formula	space group	case	functional	theoretical width of the largest electronic gap close to E_F [eV]	theoretical energy of the lowest unoccupied state relative to the highest occupied state [eV]	experiment
Pb₆SSe₃Te₂	C2/m	-	HSE06	0.921	0.921	-
Pb₃O₄	Pbam	Ni_Pb (site 1 of 2), 1 in 12	HSE06	1.402	1.402	undoped Pb3O4 (red lead, P42/mbc): band gap = 2.25 eV